Te(SiMe3)2 adsorbed on hydroxylated α-Al2O3(0001), with 15.3 bridging OH per nm² (coverage 0.73 per nm², intact) was studied in r²SCAN+rVV10, where its deformation energy of the surface equals 0.02 eV, its deformation energy of the adsorbate equals 0.12 eV, its adsorbate-surface interaction energy relative to the deformed fragments equals -1.03 eV and its change in nonlocal dispersion energy on adsorption equals -0.57 eV.
Within r²SCAN+rVV10, NF3/θ-TaN(0001), bare Ta termination (intact molecule, surface coverage 1.12 nm^-2) (remark: the surface is metastable, as it has a lower form; at best metastable, as a reacted form is lower in r2SCAN+rVV10) is found to have a deformation energy of the surface of 0.04 eV, a deformation energy of the adsorbate of 0.02 eV, an adsorbate-surface interaction energy relative to the deformed fragments of -0.61 eV, a change in nonlocal dispersion energy on adsorption of -0.24 eV, a ΔZPE of adsorption of 0.00 eV and a top harmonic vibrational wavenumber of the adsorbate of 777 cm⁻¹.
HfCl4 adsorbed on β-Si3N4(0001) with 6.0 NH2 and 6.0 NH per nm² (coverage 0.67 per nm², intact) was studied in r²SCAN+rVV10, where its deformation energy of the surface equals 0.48 eV, its deformation energy of the adsorbate equals 0.61 eV, its adsorbate-surface interaction energy relative to the deformed fragments equals -2.44 eV, its change in nonlocal dispersion energy on adsorption equals -0.41 eV, its ΔZPE of adsorption equals 0.02 eV and its top harmonic vibrational wavenumber of the adsorbate equals 361 cm⁻¹.
Within r²SCAN+rVV10, Et2O adsorbed on α-cristobalite SiO2(101) with 4.9 single silanols per nm² (coverage 0.61 per nm², intact) is found to have a deformation energy of the surface of 0.13 eV, a deformation energy of the adsorbate of 0.02 eV, an adsorbate-surface interaction energy relative to the deformed fragments of -0.94 eV and a change in nonlocal dispersion energy on adsorption of -0.28 eV.
Within r²SCAN+rVV10, atomic H adsorbed on amorphous HfO2 with 6.7 F per nm² (coverage of 0.84 × 10¹⁴ cm⁻²) (remark: one small patch, and a learned potential made the glass; the surface is metastable, as it has a lower form) is found to have a deformation energy of the surface of 1.67 eV, an adsorbate-surface interaction energy relative to the deformed fragments of -2.52 eV, a change in nonlocal dispersion energy on adsorption of -0.07 eV, a ΔZPE of adsorption of 0.31 eV and a top harmonic vibrational wavenumber of the adsorbate of 3685 cm⁻¹.
Br adatom on a bare Co(0001) slab (coverage of 1.19 × 10¹⁴ cm⁻²) was studied in r²SCAN+rVV10, where its deformation energy of the surface equals 0.08 eV, its adsorbate-surface interaction energy relative to the deformed fragments equals -3.76 eV, its change in nonlocal dispersion energy on adsorption equals -0.22 eV, its ΔZPE of adsorption equals 0.02 eV and its top harmonic vibrational wavenumber of the adsorbate equals 269 cm⁻¹.
Within r²SCAN+rVV10, MoF6 on O-precovered Ir(111) (quarter monolayer, fcc hollows, 2×2 periodicity) (intact molecule, surface coverage 0.98 nm^-2) (remark: partly dissociated, with a bond stretched by over 18%; a bond of the surface opens) is found to have a deformation energy of the surface of 1.99 eV, a deformation energy of the adsorbate of 5.21 eV, an adsorbate-surface interaction energy relative to the deformed fragments of -8.49 eV and a change in nonlocal dispersion energy on adsorption of -0.47 eV.
Within r²SCAN+rVV10, Hf(NEtMe)4 adsorbed on Ru(0001), with a quarter layer of O in hcp hollows (2×2) (intact molecule, surface coverage 0.57 nm^-2) is found to have a deformation energy of the surface of 0.84 eV, a deformation energy of the adsorbate of 2.16 eV, an adsorbate-surface interaction energy relative to the deformed fragments of -5.90 eV and a change in nonlocal dispersion energy on adsorption of -1.60 eV.
Within r²SCAN+rVV10, BuOH adsorbed on 4H-SiC(0001), with one OH on each top Si atom (intact molecule, surface coverage 1.02 nm^-2) (remark: an idealized termination) is found to have a deformation energy of the surface of 0.28 eV, a deformation energy of the adsorbate of 0.05 eV, an adsorbate-surface interaction energy relative to the deformed fragments of -1.00 eV and a change in nonlocal dispersion energy on adsorption of -0.31 eV.
Within r²SCAN+rVV10, B2H6 on a Si0.5Ge0.5(100) slab with Si-bound OH and Ge-bound H on each dimer, on alternating sides of the row (intact molecule, surface coverage 0.82 nm^-2) (remark: one random arrangement of the alloy) is found to have a deformation energy of the surface of 0.03 eV, a deformation energy of the adsorbate of 0.00 eV, an adsorbate-surface interaction energy relative to the deformed fragments of -0.32 eV and a change in nonlocal dispersion energy on adsorption of -0.17 eV.
O2 adsorbed on fluorinated rutile SnO2(110) with 4.7 terminal and 4.7 bridging F per nm² (intact molecule, surface coverage 0.78 nm^-2) was studied in r²SCAN+rVV10 (remark: the gap nearly closes, so it's sensitive to the cell and method), where its deformation energy of the surface equals 0.00 eV, its deformation energy of the adsorbate equals 0.00 eV, its adsorbate-surface interaction energy relative to the deformed fragments equals -0.16 eV, its change in nonlocal dispersion energy on adsorption equals -0.09 eV, its ΔZPE of adsorption equals 0.01 eV and its top harmonic vibrational wavenumber of the adsorbate equals 1561 cm⁻¹.
Within r²SCAN+rVV10, RuCp2 adsorbed on bare monoclinic WO3(001) (coverage 0.92 per nm², intact) (remark: the gap nearly closes, so it's sensitive to the cell and method) is found to have a deformation energy of the surface of 0.04 eV, a deformation energy of the adsorbate of 0.02 eV, an adsorbate-surface interaction energy relative to the deformed fragments of -0.93 eV and a change in nonlocal dispersion energy on adsorption of -0.46 eV.
HfCp2Cl2 adsorbed on TiN(111), with a full layer of O in the places of the next N, and H on one O in three (intact molecule, surface coverage 1.08 nm^-2) was studied in r²SCAN+rVV10 (remark: an idealized termination), where its deformation energy of the surface equals 0.03 eV, its deformation energy of the adsorbate equals 0.03 eV, its adsorbate-surface interaction energy relative to the deformed fragments equals -1.10 eV and its change in nonlocal dispersion energy on adsorption equals -0.60 eV.
HfCl4 adsorbed on GaN(0001), with NH2 on three in four of the top Ga atoms and NH3 on the rest (coverage 0.95 per nm², intact) was studied in r²SCAN+rVV10 (remark: the slab has an unscreened polarization field), where its deformation energy of the surface equals 2.49 eV, its deformation energy of the adsorbate equals 3.67 eV, its adsorbate-surface interaction energy relative to the deformed fragments equals -7.82 eV, its change in nonlocal dispersion energy on adsorption equals -0.58 eV, its ΔZPE of adsorption equals 0.03 eV and its top harmonic vibrational wavenumber of the adsorbate equals 300 cm⁻¹.
Within r²SCAN+rVV10, InCl3 adsorbed on hydroxylated wurtzite ZnO(0001), with 5.6 bridging OH per nm² (coverage 0.92 per nm², intact) (remark: the slab has an unscreened polarization field; a bond of the surface opens) is found to have a deformation energy of the surface of 2.69 eV, a deformation energy of the adsorbate of 1.54 eV, an adsorbate-surface interaction energy relative to the deformed fragments of -7.89 eV, a change in nonlocal dispersion energy on adsorption of -0.41 eV, a ΔZPE of adsorption of 0.03 eV and a top harmonic vibrational wavenumber of the adsorbate of 371 cm⁻¹.
BF3 on an initially clean (110) surface of RuAl (intact molecule, surface coverage 1.00 nm^-2) was studied in r²SCAN+rVV10, where its deformation energy of the surface equals 0.06 eV, its deformation energy of the adsorbate equals 1.68 eV, its adsorbate-surface interaction energy relative to the deformed fragments equals -2.15 eV, its change in nonlocal dispersion energy on adsorption equals -0.25 eV, its ΔZPE of adsorption equals -0.03 eV and its top harmonic vibrational wavenumber of the adsorbate equals 1123 cm⁻¹.